{"compound": "isolated slab with 6 metal-atom layers built from bulk P21/c HfO2 in the (001) orientation", "system": "with 2 × (O replaced by NH) on each face per 26 Å² cell", "method": "r2SCAN+rVV10", "remark": "not checked against measurements", "average bond length d_avg of surface N coordinated to 4 metal atoms [angstrom]": 2.18, "average Bader charge of 4-fold coordinated surface N [e]": -1.72, "mean cation–NH2 bond distance for 2-fold coordinated NH2 at the surface [angstrom]": 2.33, "mean QTAIM charge of surface NH2 with 2 nearest-neighbour cations [e]": -0.67, "average bond length d_avg of surface O coordinated to 2 metal atoms [angstrom]": 2.02, "average Bader charge of 2-fold coordinated surface O [e]": -1.29}
{"compound": "6-cation-layer free-standing (0001) slab of hexagonal wurtzite AlN (P63mc)", "system": "2×2 cell, with 2 × (NH2⁻ added on the positive face and H⁺ added on the negative face) per 33 Å² cell", "method": "r2SCAN+rVV10", "remark": "not checked against measurements", "mean bond length of nitrogen with 4 cation neighbours on the positively polarised face [angstrom]": 1.90, "average Bader charge of 4-fold coordinated N on the positive polar surface [e]": -2.41, "average length of the bond from NH2 to its 1 coordinating metal ion at the positive polar termination [angstrom]": 1.84, "⟨q_Bader⟩ for NH2 coordinated by 1 cation on the positive polar face [e]": -0.82, "mean bond distance to the cations for 2-coordinate NH2 on the positively polarised face [angstrom]": 2.04, "⟨q_Bader⟩ for NH2 coordinated by 2 cations on the positive polar face [e]": -0.85}
{"compound": "free-standing (101) slab of tetragonal (P42/nmc) ZrO2 with 5 cation layers", "system": "indexed on a 3.6 × 3.6 × 5.2 Å cell, with 1 × (3 O replaced by 2 N) on each face per 45 Å² cell", "method": "r2SCAN+rVV10", "remark": "not checked against measurements; it may have no barrier to the lower form; only metastable", "mean bond length of N bound to 4 cations (inside the film) [Å]": 2.17, "mean Bader charge of N bound to 4 cations (inside the film) [e]": -1.69}
{"compound": "unsupported 6-cation-layer (010) slab cleaved from ferroelectric o-Hf0.5Zr0.5O2 (Pca21)", "system": "polar axis c, Hf and Zr in alternate planes, with 1 × (3 O replaced by 2 N) on each face per 27 Å² cell", "method": "r2SCAN+rVV10", "remark": "not checked against measurements", "mean bond length of N bound to 4 cations (inside the film) [Å]": 2.08, "mean Bader charge of N bound to 4 cations (inside the film) [e]": -1.56}